Calculated properties

GaN (wurtzite), Ca content 16.7% and Hf content 16.7% of cation sites ((0001) film, εxx = εyy = 0%, single SQS cell (Ga32Ca8Hf8N48), single ferroelectric domain) was studied in DFT (PBEsol) (remark: not checked against measurements), where its elastic constant C11 equals 236 GPa, its elastic constant C12 equals 120 GPa, its elastic constant C13 equals 108 GPa, its elastic constant C33 equals 210 GPa and its elastic constant C44 equals 63 GPa.
A Zn atom (bonded to 4 O; 2.85 Å from the defect) at interstitial H (charge -1; as H on metal; nearest metals Zn at 1.6 Å, Zn at 1.9 Å, In at 2.7 Å, Zn at 2.9 Å and Zn at 2.9 Å) in amorphous ternary oxide containing indium and zinc in a mole ratio of 1 to 3 was studied in HSE06 on r2SCAN geometries (remark: such values missed their lab check; a learned potential made the glass; usually not the lowest form at this charge; includes a lasting rearrangement of the glass), where its quadrupole coupling C_Q of ⁶⁷Zn equals 25.0 MHz.
The coherent twin boundary on (111) in GaAs [F-43m] (a rotation twin, under 2% tensile biaxial strain in the plane, repeated every 36 Å) was studied in r2SCAN meta-GGA (remark: not checked against measurements; a shift away from the gap comes only from the repetition), where its computed band gap narrowing equals -0.010 eV, its valence band edge relative to the perfect crystal's equals -0.003 eV and its conduction band edge relative to the perfect crystal's equals 0.008 eV.
Within HSE06 ΔSCF on r2SCAN+rVV10 geometries, a C atom (in C2H3O2; bonded to 3 H and C) of reacted acetic acid (split into C2H3O2 (on Ga) and H (on O)) on bare (010)-oriented β-Ga2O3 surface (at a coverage of 0.73/nm²) (remark: its lab check passed, but had no case like this; the surface is metastable, as it has a lower form; other products may be lower) is found to have a core-level C 1s binding energy (from the vacuum level of the adsorbate-free surface, calibrated to one measured line) of 291.65 eV.
An O atom (bonded to 2 In and 2 Zn at 1.93 to 2.20 Å) in amorphous phase of In-Ga-Zn-O with 5:1:3 cation stoichiometry (undefected host, quenched structure no. 2) was studied in HSE06 on r2SCAN geometries (remark: such values missed their lab check; a learned potential made the glass), where its quadrupole coupling C_Q of ¹⁷O equals -3.64 MHz.
Within ωB97M-V//ωB97X-D3(BJ), the ligand redistribution TiBr4(g) + Al(C2H5)3(g) → Ti(C2H5)Br3(g) + Al(C2H5)2Br(g) (remark: not checked against measurements) is found to have a transition-state enthalpy at 298 K (relative to the separated reactants, singlet path, step 1 of 2) of -17.7 kJ/mol.
the (55-1)/(117)[1-10] asymmetric tilt CSL boundary (Σ = 3) in B1-phase ZrN was studied in r2SCAN meta-GGA (remark: not checked against measurements; a lower structure may exist), where its work of separation to the crystal's plain, relaxed faces equals 3.11 J/m².
H_O (one H on an O site) in amorphous In-Ga-Zn oxide with In:Ga:Zn = 1:4:1 was studied in HSE06 (relaxed in HSE06) (remark: a learned potential made the glass; not checked against measurements; the RPA puts such levels lower in energy; some of its traps are shallow in r2SCAN, and may ionise in a larger cell), where its standard deviation over sites of the transition level (+1/-1) equals 0.24 eV and its standard deviation over sites of the transition level (+1/-1, after any downhill hop at each charge) equals 0.24 eV.
Within r2SCAN meta-GGA, the defect pair of interstitial oxygen and off-center fluorine substituting for aluminum in Al [No. 225] (supercell of 108 sites, d(F–O) = 2.67 Å, no host neighbors in common, CN(F–Al) = 3, CN(O–Al) = 3) is found to have a shortest O-Al distance of 1.80 Å.
Within DLPNO-CCSD(T)/CBS//B3LYP-D4 plus ωB97M-V/SMD solvation, the reaction H2O2 + Ta(O)(OH)2(NHTa(O)(OH)2) → Ta(O)(OH)2(NH2) + Ta(O)(OH)2(OOH) in aqueous solution (pure water as a continuum only, non-dissociated solutes at 1 mol/L) (remark: checked against only a few measurements) is found to have a Gibbs energy of reaction at 25 °C of -38.9 kJ/mol.
Within LAK, InCuPt2 [No. 123] (remark: not checked against measurements) is found to have a product ρλ of resistivity and mean free path (constant mean free path, along a) of 17.7 ×10⁻¹⁶ Ω m², a product ρλ of resistivity and mean free path (constant mean free path, along c) of 11.2 ×10⁻¹⁶ Ω m² and a product ρλ of resistivity and mean free path (constant mean free path, averaged over directions) of 14.8 ×10⁻¹⁶ Ω m².
The band of the antisymmetric Hf-O stretch of O bonded to three Hf (mixed with the skeletal bend at Hf bonded to seven O; the 3rd highest in wavenumber of 3 such; one mode per cell) at the reacting site after the step O-H* + HfCl4 → O-HfCl3* + HCl on OH-terminated monoclinic HfO2(001) (7.6 bridging OH nm⁻²) (1.1 nm² supercell) was studied in DFT (PBEsol) (remark: the product may have lower forms), where its mean length of the stretching bonds equals 2.090 Å.
hydrogen interstitial near the heterointerface of an amorphous ZrO2 film on amorphous SiO2 (on the a-SiO2 side, 1.3 Å from interface 1, bonds: 1 O at charge +1, 1 Si at charge -1) was studied in HSE06 hybrid DFT (remark: one site in one model), where its net spin moment (charge state +1) equals 0.00 μB, its length of the H atom's shortest bond, to O (charge state +1) equals 0.962 Å and its intrinsic atomic orbital (IAO) charge of the H atom (charge state +1) equals 0.44 e.
Within r2SCAN+rVV10, tetragonal (P42/nmc) HfO2 with La on 12.5% of the cation sites, Ti on 6.25% of the cation sites and compensating vacancies on 3.12% of the O sites (stress-free, one quasi-random Hf26La4Ti2O62 cell) (remark: this method missed its lab check; the tetragonal cell is distorted, and is tetragonal only on average) is found to have a mean static permittivity (at fixed strain) of 30.4, a lowest principal static permittivity (at fixed strain) of 24.0, a middle principal static permittivity (at fixed strain) of 26.0 and a highest principal static permittivity (at fixed strain) of 41.1.
Within r2SCAN on r2SCAN+rVV10 geometries, a surface Cu atom (bonded to 9 Cu, and to O of the adsorbate; 0.1 Å above the adsorbate-free surface's top heavy atom) beside the adsorbed product of the step MoO2Cl* → MoO2* + Cl* (earlier: MoO2Cl2 dissociates at its bond to Cl) on bare Cu(111) (coverage 1.14 per nm²) (remark: the product may have lower forms) is found to have a Bader charge of Cu (ground state) of 0.19 e and a Bader charge of Cu (with the core hole, counting its charge) of 0.69 e.
Within HSE06 on r2SCAN geometries, an O atom (bonded to 1 In, 1 Ga and 1 Zn; to 2 In, 1 Ga and 1 Zn without the defect; 2.91 Å from the defect) at interstitial H (charge -1; as H on metal; nearest metals Ga at 1.6 Å, Ga at 2.5 Å, In at 2.7 Å, Ga at 3.2 Å and Ga at 3.8 Å) in a-InGaZnO4 at a low density of 5.24 g/cm³ (remark: such values missed their lab check; a learned potential made the glass; usually not the lowest form at this charge) is found to have a quadrupole coupling C_Q of ¹⁷O of -3.43 MHz.
an isolated neutral P–Tc atom pair (lowest-energy state found, with respect to the isolated atoms) was studied in scalar-relativistic PBE0 (remark: not checked against measurements), where its interaction energy (0.2 Å apart) equals 11588.1 eV, its interaction energy (0.25 Å apart) equals 7093.9 eV, its interaction energy (0.3 Å apart) equals 4653.7 eV, its interaction energy (0.35 Å apart) equals 3238.0 eV, its interaction energy (0.4 Å apart) equals 2311.6 eV and its interaction energy (0.45 Å apart) equals 1649.6 eV.
Within r2SCAN+rVV10, AlCl3 adsorbed on bare tetragonal SrTiO3(001) with TiO2 termination (molecular adsorption, coverage 0.83 nm⁻²) (remark: partly dissociated, with a bond stretched by over 18%; the real surface's reconstruction is left out) is found to have a shortest bond from adsorbate Cl to surface Ti of 2.36 Å, a shortest bond from adsorbate Al to surface O of 1.87 Å and a largest change in Al-Cl bond length on adsorption of 0.419 Å.
Within r2SCAN meta-GGA, Al5Ni2Zr [No. 139] (remark: not checked against measurements) is found to have a squared Drude plasma energy (along a) of 22.3 eV² and a squared Drude plasma energy (along c) of 8.11 eV².
a free-standing (110) film of 7 cation layers cut from monoclinic (P21/c) Hf0.5Zr0.5O2 (Hf and Zr in alternate planes, bare) was studied in HSE06 on r2SCAN+rVV10 geometries (remark: this method missed its lab check; the k-mesh can miss a band edge), where its ionisation energy (from the bulk band edge, face with the higher vacuum level) equals 6.94 eV and its ionisation energy (from the bulk band edge, face with the lower vacuum level) equals 6.81 eV.
Within r2SCAN meta-GGA, an extra Rh atom in OSG (SiCOH) with a methyl group on every Si (average of the lowest-energy sites of the cells) (remark: not checked against measurements; the glass is a bond-switching model) is found to have a transition level above valence band (+2/+1) of 0.20 eV, a transition level above valence band (+1/0) of 2.25 eV and a transition level above valence band (0/-1) of 4.30 eV.
Within r2SCAN+rVV10, an N atom (in C12H33N4Ti; bonded to 2 C and Ti; N-C 1.45 to 1.46 Å, N-Ti 1.98 Å) of reacted Ti(NEtMe)4 (turned into C12H33N4Ti (with H from the slab, on O)) on (101)-oriented α-cristobalite SiO2 with a single-silanol surface concentration of 4.9 × 10¹⁴ cm⁻² (at a coverage of 0.61/nm²) (remark: other products may be lower) is found to have a height above the adsorbate-free surface's top heavy atom of 3.8 Å.
Within r2SCAN-D4//ωB97X-D3(BJ), the gas-phase dissociation Hnacnac → CH3NHCCHC(CH3)NCH3 + CH3 (parent molecule: N,N'-dimethyl-2,4-pentanediimine (enamine)) (remark: not checked against measurements) is found to have a bond dissociation energy at 0 K of 3.97 eV.
Within r2SCAN+rVV10 on rescaled r2SCAN geometries, a P_i center in AlNi [No. 221] (P_PH3 = P_H2 = 1 bar, solid solution only, compounds not considered) (remark: not checked against measurements) is found to have a log10 of the solubility in P atoms per host atom (100 °C) of -54.0, a log10 of the solubility in P atoms per host atom (400 °C) of -29.2 and a log10 of the solubility in P atoms per host atom (800 °C) of -17.6.
Within harmonic transition-state theory on rev-vdW-DF2, the reaction IrO(cod)* → IrO* + cod* on Ir(211) (cod: 1,5-cyclooctadiene) (remark: this method missed its lab check on barriers) is found to have a log10 of the forward rate constant in s⁻¹ (200 °C) of 3.6, a log10 of the forward rate constant in s⁻¹ (300 °C) of 5.3, a log10 of the forward rate constant in s⁻¹ (400 °C) of 6.6 and a log10 of the backward rate constant in s⁻¹ (300 °C, per site at unit coverages) of -1.1.
Within HSE06 hybrid DFT, monoclinic (P21/c) Hf0.5Zr0.5O2 with Y on 6.25% of the cation sites, Gd on 6.25% of the cation sites and compensating vacancies on 3.12% of the O sites (stress-free, one quasi-random Hf14Zr14Y2Gd2O62 cell) (remark: not checked against measurements) is found to have a shortest edge of the pseudocubic cell of 5.184 Å, a middle edge of the pseudocubic cell of 5.215 Å and a longest edge of the pseudocubic cell of 5.339 Å.
Within LC-ωPBE-D3(BJ)/SMD//B3LYP-D4, aqueous Si–Si hydrolysis of the silicon model cluster Si(SiH3)3–SiH3 (direct mechanism in pure water, no adduct, 3 extra explicit H2O) (remark: this method missed its lab check; the change with temperature is unreliable) is found to have a log10 of the Eyring rate per bond in s⁻¹ (80 °C, in pure water) of -13.1 and a log10 of the Eyring rate per bond in s⁻¹ (160 °C, in pure water) of -9.7.
Within PBE0-D4//rev-vdW-DF2, solid Mo(C4H6)3 (C4H6 has SMILES C=CC=C) (P63/m molecular crystal, primitive cell of 2 formula units, disorder represented by an ordered model) (remark: the same calculation in rev-vdW-DF2 missed its lab check on differences between like compounds; melting and decomposition are ignored; this method overstates metal-organics' vapor pressures, on average over tenfold) is found to have a log10 of the vapor pressure in Pa (25 °C) of 1.0, a log10 of the vapor pressure in Pa (75 °C) of 2.9, a log10 of the vapor pressure in Pa (125 °C) of 4.4, a log10 of the vapor pressure in Pa (175 °C) of 5.4 and a sublimation temperature at a vapor pressure of 1 Torr of 325 K.
F-atom loss on electron ionization of gaseous SiF3(O2CH) (products: SiF2(O2CH)⁺ + F + 2 e⁻) was studied in PBE0-D3(BJ)//ωB97X-D3(BJ) (remark: not checked against measurements), where its thermochemical threshold energy at 0 K equals 13.86 eV.
Within DFT-LDA, t-phase ZrO2 (P42/nmc) with 18.8% Lu (cation-site basis) and 4.69% compensating O vacancies (O-site basis) (relaxed lattice parameters and positions (zero stress), one Zr26Lu6O61 SQS, no configurational averaging) (remark: not checked against measurements; nearer to cubic than to tetragonal) is found to have a shortest edge of the pseudocubic cell of 5.057 Å, a middle edge of the pseudocubic cell of 5.067 Å and a longest edge of the pseudocubic cell of 5.068 Å.
The Ge primary knock-on atom (PKA) in ordered Si0.5Ge0.5 [No. 216] (coordination 4 Si, 144-atom box, 0 K, recoil angle ≈3° to [-1-1-1] and 3° to a PKA-to-neighbor bond vector, impact parameter b = 0.1 Å for Si 2.4 Å ahead) was studied in r2SCAN molecular dynamics, where its greatest kinetic energy of any other atom (after a recoil of 6.91 eV) equals 4.0 eV, its greatest kinetic energy of any other atom (after a recoil of 8.29 eV) equals 4.4 eV, its greatest kinetic energy of any other atom (after a recoil of 9.95 eV) equals 5.3 eV, its greatest kinetic energy of any other atom (after a recoil of 10.9 eV) equals 6.0 eV and its greatest kinetic energy of any other atom (after a recoil of 11.9 eV) equals 6.6 eV.
Within PBEsol (partly with r2SCAN force constants) + T-matrix, interstitial Cr in diamond cubic Si [Fd-3m] (charge +1, 5 unpaired electrons) (remark: not checked against measurements; leaves out scattering by the defect's spin or reorientation) is found to have a resonant phonon-scattering frequency of 6.4 THz.